DFT results

Within scalar-relativistic LDA, the isolated neutral Mg–V diatomic system (ΔE = E_pair − ΣE_atom, lowest electronic state identified) (remark: not checked against measurements) is found to have an energy relative to the separated atoms at R = 1 Å of 62.91 eV, an energy relative to the separated atoms at R = 1.1 Å of 40.44 eV, an energy relative to the separated atoms at R = 1.2 Å of 26.33 eV, an energy relative to the separated atoms at R = 1.3 Å of 17.42 eV, an energy relative to the separated atoms at R = 1.4 Å of 11.70 eV and an energy relative to the separated atoms at R = 1.5 Å of 7.952 eV. Within scalar-relativistic Hartree-Fock, the isolated neutral Nb–Hf diatomic system (ΔE = E_pair − ΣE_atom, lowest electronic state identified) (remark: not checked against measurements) is found to have an energy relative to the separated atoms at R = 0.35 Å of 9918.4 eV, an energy relative to the separated atoms at R = 0.4 Å of 6801.3 eV, an energy relative to the separated atoms at R = 0.45 Å of 4776.3 eV, an energy relative to the separated atoms at R = 0.5 Å of 3369.3 eV, an energy relative to the separated atoms at R = 0.6 Å of 1758.3 eV and an energy relative to the separated atoms at R = 0.7 Å of 997.0 eV. an isolated pair of neutral Tl and Pb atoms (lowest electronic state found, relative to the separate atoms) was studied in scalar-relativistic r²SCAN (remark: not checked against measurements; lacks spin-orbit coupling, which matters here), where its energy relative to the separated atoms at R = 2 Å equals 4.950 eV, its energy relative to the separated atoms at R = 2.2 Å equals 1.173 eV, its energy relative to the separated atoms at R = 2.4 Å equals -0.780 eV and its energy relative to the separated atoms at R = 2.6 Å equals -1.640 eV. Within scalar-relativistic LDA, the isolated neutral Cl–Sc diatomic system (ΔE = E_pair − ΣE_atom, lowest electronic state identified) (remark: not checked against measurements) is found to have an energy relative to the separated atoms at R = 1 Å of 74.78 eV, an energy relative to the separated atoms at R = 1.1 Å of 49.06 eV, an energy relative to the separated atoms at R = 1.2 Å of 32.31 eV, an energy relative to the separated atoms at R = 1.3 Å of 19.79 eV, an energy relative to the separated atoms at R = 1.4 Å of 11.21 eV and an energy relative to the separated atoms at R = 1.5 Å of 5.255 eV. the isolated neutral Pd–Ag diatomic system (ΔE = E_pair − ΣE_atom, lowest electronic state identified) was studied in scalar-relativistic r²SCAN (remark: not checked against measurements), where its energy relative to the separated atoms at R = 2.4 Å equals -1.416 eV. Within scalar-relativistic ωB97M-V, the isolated neutral In–Re diatomic system (ΔE = E_pair − ΣE_atom, lowest electronic state identified) (remark: not checked against measurements; lacks spin-orbit coupling, which matters here) is found to have an energy relative to the separated atoms at R = 1.1 Å of 180.2 eV, an energy relative to the separated atoms at R = 1.2 Å of 118.4 eV, an energy relative to the separated atoms at R = 1.3 Å of 78.52 eV, an energy relative to the separated atoms at R = 1.4 Å of 52.57 eV, an energy relative to the separated atoms at R = 1.5 Å of 35.16 eV and an energy relative to the separated atoms at R = 1.6 Å of 23.40 eV. Within scalar-relativistic LDA, the isolated neutral Cl–Ir diatomic system (ΔE = E_pair − ΣE_atom, lowest electronic state identified) (remark: not checked against measurements) is found to have an energy relative to the separated atoms at R = 0.7 Å of 579.1 eV, an energy relative to the separated atoms at R = 0.8 Å of 347.7 eV and an energy relative to the separated atoms at R = 0.9 Å of 209.6 eV. an isolated pair of neutral Ca and Hf atoms (lowest electronic state found, relative to the separate atoms) was studied in scalar-relativistic r²SCAN (remark: not checked against measurements; lacks spin-orbit coupling, which matters here), where its energy relative to the separated atoms at R = 1.6 Å equals 11.71 eV, its energy relative to the separated atoms at R = 1.8 Å equals 5.126 eV, its energy relative to the separated atoms at R = 2 Å equals 2.098 eV, its energy relative to the separated atoms at R = 2.2 Å equals 0.732 eV, its energy relative to the separated atoms at R = 2.4 Å equals 0.043 eV and its energy relative to the separated atoms at R = 2.6 Å equals -0.399 eV. Within scalar-relativistic ωB97M-V, the isolated neutral C–Tc diatomic system (ΔE = E_pair − ΣE_atom, lowest electronic state identified) (remark: not checked against measurements) is found to have an energy relative to the separated atoms at R = 1 Å of 27.67 eV, an energy relative to the separated atoms at R = 1.1 Å of 12.45 eV, an energy relative to the separated atoms at R = 1.2 Å of 3.702 eV, an energy relative to the separated atoms at R = 1.3 Å of -1.256 eV and an energy relative to the separated atoms at R = 1.4 Å of -3.914 eV. the isolated neutral O–Ge diatomic system (ΔE = E_pair − ΣE_atom, lowest electronic state identified) was studied in scalar-relativistic Hartree-Fock (remark: not checked against measurements), where its energy relative to the separated atoms at R = 0.45 Å equals 703.5 eV, its energy relative to the separated atoms at R = 0.5 Å equals 511.9 eV, its energy relative to the separated atoms at R = 0.6 Å equals 288.0 eV, its energy relative to the separated atoms at R = 0.7 Å equals 172.5 eV, its energy relative to the separated atoms at R = 0.8 Å equals 106.6 eV and its energy relative to the separated atoms at R = 0.9 Å equals 62.99 eV. the isolated neutral Ba–Tl diatomic system (ΔE = E_pair − ΣE_atom, lowest electronic state identified) was studied in scalar-relativistic Hartree-Fock (remark: not checked against measurements), where its energy relative to the separated atoms at R = 0.4 Å equals 9436.1 eV, its energy relative to the separated atoms at R = 0.45 Å equals 6637.8 eV, its energy relative to the separated atoms at R = 0.5 Å equals 4830.7 eV, its energy relative to the separated atoms at R = 0.6 Å equals 2702.2 eV, its energy relative to the separated atoms at R = 0.7 Å equals 1575.4 eV and its energy relative to the separated atoms at R = 0.8 Å equals 969.9 eV. Within scalar-relativistic PBE0, an isolated pair of neutral Cd atoms (lowest electronic state found, relative to the separate atoms) (remark: not checked against measurements) is found to have an energy relative to the separated atoms at R = 1.4 Å of 50.52 eV, an energy relative to the separated atoms at R = 1.5 Å of 33.54 eV, an energy relative to the separated atoms at R = 1.6 Å of 22.35 eV, an energy relative to the separated atoms at R = 1.8 Å of 10.06 eV, an energy relative to the separated atoms at R = 2 Å of 4.626 eV and an energy relative to the separated atoms at R = 2.2 Å of 2.150 eV. Within scalar-relativistic r²SCAN, the isolated neutral Nb–Cd diatomic system (ΔE = E_pair − ΣE_atom, lowest electronic state identified) (remark: not checked against measurements) is found to have an energy relative to the separated atoms at R = 1.3 Å of 62.28 eV, an energy relative to the separated atoms at R = 1.4 Å of 42.05 eV, an energy relative to the separated atoms at R = 1.5 Å of 28.49 eV, an energy relative to the separated atoms at R = 1.6 Å of 19.33 eV, an energy relative to the separated atoms at R = 1.8 Å of 8.800 eV and an energy relative to the separated atoms at R = 2 Å of 3.750 eV. an isolated pair of neutral Mn and Ni atoms (lowest electronic state found, relative to the separate atoms) was studied in scalar-relativistic MP2 (remark: not checked against measurements; far from CCSD(T), as second order isn't enough), where its energy relative to the separated atoms at R = 1.1 Å equals 35.62 eV, its energy relative to the separated atoms at R = 1.2 Å equals 19.82 eV and its energy relative to the separated atoms at R = 1.3 Å equals 11.14 eV. the isolated neutral C–Ti diatomic system (ΔE = E_pair − ΣE_atom, lowest electronic state identified) was studied in scalar-relativistic r²SCAN (remark: not checked against measurements; r2SCAN's free Ti atom has a configuration that isn't the lowest in CCSD(T)), where its energy relative to the separated atoms at R = 1.2 Å equals 2.126 eV, its energy relative to the separated atoms at R = 1.3 Å equals -0.974 eV and its energy relative to the separated atoms at R = 1.4 Å equals -2.723 eV. Within scalar-relativistic Hartree-Fock, an isolated pair of neutral Nb and I atoms (lowest electronic state found, relative to the separate atoms) (remark: not checked against measurements) is found to have an energy relative to the separated atoms at R = 0.8 Å of 635.9 eV, an energy relative to the separated atoms at R = 0.9 Å of 407.2 eV, an energy relative to the separated atoms at R = 1 Å of 271.9 eV, an energy relative to the separated atoms at R = 1.1 Å of 185.5 eV, an energy relative to the separated atoms at R = 1.2 Å of 127.9 eV and an energy relative to the separated atoms at R = 1.3 Å of 88.55 eV.